Within AM05, tetragonal HgGe4S5 (space group I4/mmm) is found to have a mean density of states in a window of roughly ±0.2 eV centred on EF of 0.162 states/eV per atom.
Within PBE, hexagonal MnS (manganese monosulfide) (space group P63/mmc) (external pressure of 5 GPa) (remark: doubtful) is found to have a mean density of states in a window of roughly ±0.2 eV centred on EF of 0.208 states/eV per atom.
Within PBE+SOC, Ti3Zn (space group Pm-3m) is found to have a mean density of states in a window of roughly ±0.2 eV centred on EF of 1.081 states/eV per atom.
trigonal Al2Te3 (dialuminum tritelluride) (space group P-3m1) was studied in LAK, where its mean density of states in a window of roughly ±0.2 eV centred on EF equals 0.273 states/eV per atom.
Within optB88-vdW, tetragonal NiPdFe6 (space group P4/mmm) (-3% equibiaxial strain in (001)) is found to have a mean density of states in a window of roughly ±0.2 eV centred on EF of 1.014 states/eV per atom, a spin polarisation in the vicinity of the Fermi level of -52.77 % and a largest atomic spin magnetic moment of 2.584 μB.
trigonal MoMnPAs (space group P3m1) was studied in WC (remark: not the ground state), where its mean density of states in a window of roughly ±0.2 eV centred on EF equals 0.590 states/eV per atom, its average Fermi velocity equals 3.281 10⁵ m/s, its spin polarisation in the vicinity of the Fermi level equals 3.41 % and its largest atomic spin magnetic moment equals 1.809 μB.
Within PBE, rhombohedral Sn2Au3Ni3 (space group R-3m) (+1.5% equibiaxial strain in (11-20)) is found to have a mean density of states in a window of roughly ±0.2 eV centred on EF of 0.459 states/eV per atom.
Hf2ZrCr2N5 (space group R3m) was studied in TPSS, where its mean density of states in a window of roughly ±0.2 eV centred on EF equals 0.246 states/eV per atom, its spin polarisation in the vicinity of the Fermi level equals -35.89 % and its largest atomic spin magnetic moment equals 2.448 μB.
Within optB86b-vdW, hexagonal NbLiNCl (space group P-6m2) (+2.4% biaxial (0001) strain at constant perpendicular cell length) is found to have a mean density of states in a window of roughly ±0.2 eV centred on EF of 0.556 states/eV per atom.
Within LDA, rhombohedral ordered GaP0.5Sb0.5 (space group R3m) is found to have a mean density of states in a window of roughly ±0.2 eV centred on EF of 0.053 states/eV per atom.
Within LDA, monoclinic Ta3Hf2C5 (space group C2/m) (uniaxial strain ε = -2% along [010]) is found to have a mean density of states in a window of roughly ±0.2 eV centred on EF of 0.274 states/eV per atom.
rocksalt bismuth monoselenide was studied in LDA, where its mean density of states in a window of roughly ±0.2 eV centred on EF equals 0.715 states/eV per atom.
Within PBE, orthorhombic NiPtGeSi (space group Pmn21) (+1.6% equibiaxial strain in (100)) is found to have a mean density of states in a window of roughly ±0.2 eV centred on EF of 0.318 states/eV per atom, an E_strained − E_unstrained of 4.205 meV/atom and an average in-plane stress (σxx + σyy)/2 (tensile > 0) of 2.849 GPa.
purple plague (gold dialuminide) (space group Fm-3m) was studied in WC, where its mean density of states in a window of roughly ±0.2 eV centred on EF equals 0.303 states/eV per atom and its average Fermi velocity equals 10.94 10⁵ m/s.
Within PBE, tetragonal Ni2SrAs2 (space group I4/mmm) is found to have a mean density of states in a window of roughly ±0.2 eV centred on EF of 0.615 states/eV per atom.
Within vdW-DF-cx, monoclinic Ga3Ir2La2Sb3 (space group Cm) (-1% equibiaxial strain in (001)) is found to have a mean density of states in a window of roughly ±0.2 eV centred on EF of 0.370 states/eV per atom.
Within PBE, cubic GaAuRb2Br6 (space group Fm-3m) is found to have a mean density of states in a window of roughly ±0.2 eV centred on EF of 0.175 states/eV per atom.
Within PBEsol, orthorhombic TiTaN2 (space group Imm2) is found to have a mean density of states in a window of roughly ±0.2 eV centred on EF of 0.646 states/eV per atom and an average Fermi velocity of 2.565 10⁵ m/s.
zincblende gallium bismide ([001] axis strained by +1.6%, remaining dimensions unchanged) was studied in r²SCAN (remark: doubtful: the k-mesh, or the interpolation on it, may be too coarse), where its mean density of states in a window of roughly ±0.2 eV centred on EF equals 0.071 states/eV per atom.
trigonal GaAuTe2 (space group P-3m1) was studied in PBEsol, where its mean density of states in a window of roughly ±0.2 eV centred on EF equals 0.429 states/eV per atom and its average Fermi velocity equals 7.576 10⁵ m/s.
Within PBEsol, HfMoN2 (space group Pmmn) (on the lattice of HfZrN2) is found to have a mean density of states in a window of roughly ±0.2 eV centred on EF of 0.231 states/eV per atom.
tetragonal InAg6Si (space group P4/mmm) (+1.5% biaxial (001) strain at constant perpendicular cell length) was studied in PBE, where its mean density of states in a window of roughly ±0.2 eV centred on EF equals 0.309 states/eV per atom, its E_strained − E_unstrained equals 4.439 meV/atom and its average in-plane stress (σxx + σyy)/2 (tensile > 0) equals 2.477 GPa.
monoclinic NiPdGe2 (space group P21/m) (uniaxial strain ε = -1.5% along [010]) was studied in PBEsol, where its mean density of states in a window of roughly ±0.2 eV centred on EF equals 0.353 states/eV per atom and its uniaxial stress (tension positive) equals -1.208 GPa.
Within WC, tetragonal InCd2SbO2 (space group I4/mmm) is found to have a mean density of states in a window of roughly ±0.2 eV centred on EF of 0.144 states/eV per atom.
orthorhombic W2Ta2HfC5 (space group Imm2) (uniaxial strain ε = -1.2% along [010]) was studied in r²SCAN, where its mean density of states in a window of roughly ±0.2 eV centred on EF equals 0.378 states/eV per atom, its E_strained − E_unstrained equals 3.050 meV/atom and its uniaxial stress (tension positive) equals -7.738 GPa.
trigonal C3Si5 (space group P3m1) was studied in PW91, where its mean density of states in a window of roughly ±0.2 eV centred on EF equals 0.249 states/eV per atom.
Co3Ni4Cu (space group P2/m) was studied in optB88-vdW, where its mean density of states in a window of roughly ±0.2 eV centred on EF equals 1.284 states/eV per atom, its spin polarisation in the vicinity of the Fermi level equals -73.61 % and its largest atomic spin magnetic moment equals 1.638 μB.
Within LAK, tetragonal Ge2Si (space group I4/mmm) is found to have a mean density of states in a window of roughly ±0.2 eV centred on EF of 0.374 states/eV per atom and an average Fermi velocity of 13.19 10⁵ m/s.
cubic TiYO3 (space group Pm-3m) (using the YAlO3 cell parameters) was studied in PBE, where its mean density of states in a window of roughly ±0.2 eV centred on EF equals 0.320 states/eV per atom.
Within PBEsol, cubic AlW3 (space group Pm-3n) is found to have a mean density of states in a window of roughly ±0.2 eV centred on EF of 0.411 states/eV per atom.
Within PBE+D3, orthorhombic Au2LiNaGe2 (space group Imm2) (+2.4% biaxial (100) strain at constant perpendicular cell length) is found to have a mean density of states in a window of roughly ±0.2 eV centred on EF of 0.274 states/eV per atom.
Within PBE, NbO2 (space group I41/amd) (at 3 GPa) is found to have a mean density of states in a window of roughly ±0.2 eV centred on EF of 0.249 states/eV per atom.